Computed values

## ZrTa7Co2Ni2 [Cmm2]
MACE-MPA-0 (machine-learned potential) results
transverse speed of sound in a polycrystal: 2.113 km/s
elastic Debye temperature: 281.6 K

## Hf-Sc-Mn-Al compound HfScMn4Al8 [P4/mmm, no. 123]
GGA-PBEsol results
transverse speed of sound in a polycrystal: 3.869 km/s
elastic Debye temperature: 520.9 K